DFT results

Q: What does r2SCAN + Boltzmann transport with a constant mean free path give for Nb2C in P-3m1 (r2SCAN-optimized geometry) (remark: this method missed its lab check; the lattice has imaginary phonons at 295 K in one or more functionals)?
A: The apparent Hall density at T = 295 K based on the magnitude of the average RH is 0.350 ×10²² cm⁻³ and the Hall mobility per nanometre of carrier mean free path (T = 295 K) is 7.09 cm² V⁻¹ s⁻¹.

Q: What does r2SCAN with a full core hole give for an O atom (neighbours Ga at 1.89 Å (which has 4 O), Ga at 1.91 Å (5 O), Zn at 2.04 Å (4 O), In at 2.42 Å (5 O)) in reduced-density amorphous InGaZnO4 (ρ = 5.24 g cm⁻³) (pristine, quenched model 2, 1 eV broadening, energies calibrated against the measured ZnO peak) (remark: not checked against measurements; a learned potential made the glass)?
A: The σ_peak (O K-edge absorption, 1st of 2 peaks) is 1.43 Mb and the O K-edge absorption cross section at the 2nd of 2 peaks is 0.54 Mb.

Task: estimate the PBEsol ΔSCF on r2SCAN+rVV10 geometries result for a Si atom (bonded to 2 N and 2 C) of intact adsorbed SiMe2(NMe2)2 on bare Rh(111) surface (surface concentration Γ = 1.01 nm⁻²) (remark: its lab check passed, but had no case like this; the hole is probably overscreened in this small cell).
Answer: binding energy Eb of the silicon 2p3/2 level with respect to the Fermi energy after calibration to one experimental line 101.70 eV

Task: estimate the harmonic transition-state theory on optB88-vdW//rev-vdW-DF2 result for bond scission in adsorbed HCHO yielding HCO* + H* on the Ni/Si termination of NiSi(010) (Miller indices for b < a < c) (remark: the same calculation in rev-vdW-DF2 missed its lab check on barriers).
Answer: base-10 logarithm of the forward reaction rate constant in s⁻¹ at 200 °C 3.9, base-10 logarithm of the forward reaction rate constant in s⁻¹ at 300 °C 5.5, base-10 logarithm of the forward reaction rate constant in s⁻¹ at 400 °C 6.6, log10 of the reverse rate constant in s⁻¹ at 300 °C, per site at unit coverages 7.7 and log₁₀ of the surface reaction probability per collision from the gas phase at 300 °C 0.0